DFT results

At the LAK on r2SCAN geometries level, an O atom (bonded to 2 In and 1 Ga at 1.84 to 2.29 Å) in a-InGaZnO4 (cooling rate 270 K/ps) (undefected host, quenched structure no. 6) (remark: such values missed their lab check; a learned potential made the glass) shows a quadrupole coupling C_Q of ¹⁷O of 5.61 MHz.
According to LAK on r2SCAN geometries, an O atom (bonded to 3 In; 1.54 Å from the defect) at an O vacancy holding two H (charge +2; as one H on metal and a hydroxyl; the missing O was bonded to 3 In and 1 Ga; nearest metals In at 2.1 Å, Ga at 2.1 Å, In at 2.4 Å, In at 2.6 Å and In at 3.3 Å) in amorphous In-Ga oxide (In:Ga = 2:1) (remark: such values missed their lab check; a learned potential made the glass) has a quadrupole coupling C_Q of ¹⁷O of -2.65 MHz.
At the HSE06 on r2SCAN geometries level, an O atom (bonded to 3 In and 1 Ga; 3.44 Å from the defect) at an O vacancy (charge +2; the missing O was bonded to 2 In and 2 Zn; nearest metals In at 2.2 Å, In at 2.3 Å, Zn at 2.4 Å, Zn at 2.8 Å and Zn at 3.0 Å) in amorphous In-Ga-Zn oxide (In:Ga:Zn = 3:1:1) (remark: such values missed their lab check; a learned potential made the glass) shows a quadrupole coupling C_Q of ¹⁷O of -1.55 MHz.
According to LAK on r2SCAN geometries, an O atom (bonded to 4 Ga; 3.25 Å from the defect) at an O vacancy (charge 0; the missing O was bonded to 3 Ga; nearest metals Ga at 1.7 Å, Ga at 1.9 Å, Ga at 3.1 Å, Ga at 3.2 Å and Ga at 3.7 Å) in amorphous Ga2O3 (remark: such values missed their lab check; a learned potential made the glass; includes a lasting rearrangement of the glass) has a quadrupole coupling C_Q of ¹⁷O of -2.72 MHz.
According to LAK on r2SCAN geometries, an O atom (bonded to 2 In and 1 Ga at 1.85 to 2.22 Å) in amorphous In-Ga oxide (In:Ga = 1:2) (defect-free, quenched sample 2) (remark: such values missed their lab check; a learned potential made the glass) has a quadrupole coupling C_Q of ¹⁷O of 5.43 MHz.
At the LAK on r2SCAN geometries level, an O atom (bonded to 1 In and 3 Ga; 2.30 Å from the defect) at interstitial H (charge -1; as H on metal; nearest metals Ga at 1.6 Å, Ga at 1.7 Å, Ga at 2.9 Å, Ga at 3.1 Å and Ga at 3.2 Å) in non-crystalline In–Ga–Zn oxide with [In]:[Ga]:[Zn] = 1:4:1 (remark: such values missed their lab check; a learned potential made the glass; usually not the lowest form at this charge) shows a quadrupole coupling C_Q of ¹⁷O of 1.54 MHz.
At the LAK on r2SCAN geometries level, an O atom (bonded to 1 In and 2 Ga; 2.69 Å from the defect) at an O vacancy (charge 0; the missing O was bonded to 2 In and 1 Ga; nearest metals In at 1.7 Å, In at 1.8 Å, Ga at 2.4 Å, In at 3.0 Å and Ga at 3.4 Å) in non-crystalline In–Ga–Zn oxide with [In]:[Ga]:[Zn] = 3:2:1 (remark: such values missed their lab check; a learned potential made the glass) shows a quadrupole coupling C_Q of ¹⁷O of 5.11 MHz.
At the HSE06 on r2SCAN geometries level, an O atom (bonded to 2 In and 1 Zn; 4.00 Å from the defect) at interstitial H (charge +1; as a hydroxyl; nearest metals Ga at 2.4 Å, Zn at 2.8 Å, In at 2.8 Å, In at 3.4 Å and In at 3.5 Å) in amorphous In-Ga-Zn oxide (In:Ga:Zn = 2:3:1) (remark: such values missed their lab check; a learned potential made the glass) shows a quadrupole coupling C_Q of ¹⁷O of 4.40 MHz.
According to r²SCAN, an O atom (bonded to 1 In, 1 Ga and 1 Zn; 3.40 Å from the defect) at an O vacancy (charge +2; the missing O was bonded to 2 In and 1 Ga; nearest metals In at 2.4 Å, Ga at 2.6 Å, Ga at 2.8 Å, In at 3.0 Å and Ga at 3.2 Å) in non-crystalline In–Ga–Zn oxide with [In]:[Ga]:[Zn] = 1:2:1 (remark: such values missed their lab check; a learned potential made the glass) has a quadrupole coupling C_Q of ¹⁷O of 5.63 MHz and a field-gradient asymmetry η of 0.35.
At the r²SCAN level, an O atom (bonded to 1 In and 2 Ga; 3.42 Å from the defect) (the lower in coupling of 2 such) at interstitial H (charge +1; as a hydroxyl; nearest metals In at 2.6 Å, In at 2.7 Å, In at 2.7 Å, In at 3.0 Å and Ga at 3.0 Å) in amorphous In-Ga mixed oxide with a molar In-to-Ga ratio of 1:1 (remark: such values missed their lab check; a learned potential made the glass; includes a lasting rearrangement of the glass) shows a quadrupole coupling C_Q of ¹⁷O of 4.44 MHz and a field-gradient asymmetry η of 0.29.
At the HSE06 on r2SCAN geometries level, an O atom (bonded to 1 In and 2 Ga; 3.04 Å from the defect) at an O vacancy (charge 0; the missing O was bonded to 1 In and 2 Ga; nearest metals Ga at 1.6 Å, Ga at 1.9 Å, In at 2.0 Å, Ga at 3.2 Å and In at 3.2 Å) in amorphous In-Ga mixed oxide with a molar In-to-Ga ratio of 3:1 (remark: such values missed their lab check; a learned potential made the glass) shows a quadrupole coupling C_Q of ¹⁷O of 4.52 MHz.
At the r²SCAN level, an O atom (bonded to 1 In, 1 Ga and 1 Zn; 3.02 Å from the defect) at an O vacancy holding one H (charge +1; as H on metal; the missing O was bonded to 1 In, 1 Ga and 1 Zn; nearest metals Ga at 1.7 Å, Zn at 2.1 Å, In at 2.1 Å, In at 3.6 Å and In at 3.8 Å) in non-crystalline In–Ga–Zn oxide with [In]:[Ga]:[Zn] = 2:1:1 (remark: such values missed their lab check; a learned potential made the glass) shows a quadrupole coupling C_Q of ¹⁷O of 5.94 MHz and a field-gradient asymmetry η of 0.21.
At the LAK on r2SCAN geometries level, an O atom (neighbours Zn at 1.99 Å (which has 3 O), Zn at 2.00 Å (4 O), Zn at 2.03 Å (4 O), In at 2.10 Å (5 O); 3.02 Å from the defect) at interstitial H (charge -1; as H on metal; nearest metals Zn at 1.7 Å, Zn at 1.7 Å, In at 2.8 Å, Ga at 3.0 Å and Zn at 3.4 Å) in amorphous In-Ga-Zn oxide (In:Ga:Zn = 1:1:4) (remark: such values missed their lab check; a learned potential made the glass; usually not the lowest form at this charge) shows a quadrupole coupling C_Q of ¹⁷O of 2.61 MHz and a field-gradient asymmetry η of 0.47.
According to HSE06 on r2SCAN geometries, an O atom (bonded to 2 In and 2 Zn; 3.91 Å from the defect) at interstitial H (charge -1; as a hydroxyl; nearest metals Zn at 2.4 Å, Ga at 2.5 Å, In at 2.7 Å, In at 2.7 Å and In at 2.7 Å) in non-crystalline In–Ga–Zn oxide with [In]:[Ga]:[Zn] = 2:1:3 (remark: such values missed their lab check; a learned potential made the glass; metals trap two of the electrons, and in HSE06 such forms are almost never as stable as charge +1; includes a lasting rearrangement of the glass; the sign means little, as η is near 1) has a quadrupole coupling C_Q of ¹⁷O of -2.90 MHz.
At the HSE06 on r2SCAN geometries level, an O atom (bonded to 1 Ga and 3 Zn; 3.55 Å from the defect) at an O vacancy (charge +2; the missing O was bonded to 1 In and 3 Zn; nearest metals Zn at 2.2 Å, In at 2.4 Å, Zn at 2.8 Å, Ga at 3.0 Å and Zn at 3.0 Å) in non-crystalline In–Ga–Zn oxide with [In]:[Ga]:[Zn] = 1:3:6 (remark: such values missed their lab check; a learned potential made the glass) shows a quadrupole coupling C_Q of ¹⁷O of 2.24 MHz.
According to HSE06 on r2SCAN geometries, an O atom (bonded to 4 In; 3.91 Å from the defect) at interstitial H (charge -1; as H on metal; nearest metals In at 1.9 Å, In at 1.9 Å, In at 2.7 Å, In at 2.7 Å and In at 3.4 Å) in amorphous In2O3 (a-In2O3) (remark: such values missed their lab check; a learned potential made the glass; usually not the lowest form at this charge; includes a lasting rearrangement of the glass) has a quadrupole coupling C_Q of ¹⁷O of -1.54 MHz.
According to HSE06 on r2SCAN geometries, an O atom (bonded to 3 In and 1 Zn; 3.21 Å from the defect) at interstitial H (charge +1; as a hydroxyl; nearest metals In at 2.7 Å, Ga at 2.7 Å, In at 2.8 Å, In at 2.8 Å and Ga at 3.2 Å) in non-crystalline In–Ga–Zn oxide with [In]:[Ga]:[Zn] = 4:2:3 (remark: such values missed their lab check; a learned potential made the glass) has a quadrupole coupling C_Q of ¹⁷O of 2.68 MHz.
At the r²SCAN level, an O atom (bonded to 1 In and 2 Ga; 1.89 Å from the defect) at interstitial H (charge -1; as a hydroxyl; nearest metals Zn at 2.6 Å, Ga at 2.6 Å, Ga at 2.7 Å, In at 3.3 Å and In at 3.3 Å) in non-crystalline In–Ga–Zn oxide with [In]:[Ga]:[Zn] = 1:3:2 (remark: such values missed their lab check; a learned potential made the glass; metals trap two of the electrons, and in HSE06 such forms are almost never as stable as charge +1) shows a quadrupole coupling C_Q of ¹⁷O of 3.39 MHz and a field-gradient asymmetry η of 0.41.
At the HSE06 on r2SCAN geometries level, an O atom (bonded to 1 In, 1 Ga and 2 Zn; 3.65 Å from the defect) at an O vacancy (charge +2; the missing O was bonded to 2 In and 2 Zn; nearest metals In at 2.4 Å, Zn at 2.5 Å, Zn at 2.5 Å, In at 2.7 Å and Zn at 3.0 Å) in amorphous In-Ga-Zn oxide (In:Ga:Zn = 5:1:3) (remark: such values missed their lab check; a learned potential made the glass) shows a quadrupole coupling C_Q of ¹⁷O of -3.06 MHz.
According to r²SCAN, an O atom (bonded to 1 Ga and 3 Zn at 1.88 to 2.18 Å) in non-crystalline In–Ga–Zn oxide with [In]:[Ga]:[Zn] = 5:1:6 (undefected host, quenched structure no. 1) (remark: such values missed their lab check; a learned potential made the glass) has a quadrupole coupling C_Q of ¹⁷O of -3.24 MHz and a field-gradient asymmetry η of 0.35.
At the HSE06 on r2SCAN geometries level, an O atom (neighbours Ga at 1.86 Å (which has 4 O), Zn at 2.03 Å (4 O), Zn at 2.07 Å (4 O), In at 2.30 Å (4 O); 2.62 Å from the defect) at an O vacancy (charge 0; the missing O was bonded to 1 In, 1 Ga and 2 Zn; nearest metals Ga at 1.6 Å, In at 1.7 Å, Zn at 2.4 Å, Zn at 2.5 Å and Zn at 3.5 Å) in non-crystalline In–Ga–Zn oxide with [In]:[Ga]:[Zn] = 4:1:1 (remark: such values missed their lab check; a learned potential made the glass) shows a quadrupole coupling C_Q of ¹⁷O of -3.28 MHz and a field-gradient asymmetry η of 0.62.
At the LAK on r2SCAN geometries level, an O atom (bonded to 1 Ga and 3 Zn at 1.92 to 2.08 Å) in amorphous Ga-Zn oxide (Ga:Zn = 1:2) (defect-free, quenched sample 1) (remark: such values missed their lab check; a learned potential made the glass) shows a quadrupole coupling C_Q of ¹⁷O of -1.98 MHz.
At the r2SCAN with semicore states level, an O atom (bonded to 2 In and 1 Ga at 1.82 to 2.12 Å) in non-crystalline In–Ga–Zn oxide with [In]:[Ga]:[Zn] = 3:1:2 (undefected host, quenched structure no. 1) (remark: such values missed their lab check; a learned potential made the glass) shows a quadrupole coupling C_Q of ¹⁷O of 5.39 MHz.
At the r²SCAN level, an O atom (bonded to 2 In and 2 Zn; 2.63 Å from the defect) at an O vacancy (charge +2; the missing O was bonded to 4 In; nearest metals In at 2.2 Å, In at 2.5 Å, In at 2.6 Å, In at 2.6 Å and Zn at 2.9 Å) in amorphous In-Zn mixed oxide with a molar In-to-Zn ratio of 1:3 (remark: such values missed their lab check; a learned potential made the glass) shows a quadrupole coupling C_Q of ¹⁷O of 3.95 MHz and a field-gradient asymmetry η of 0.69.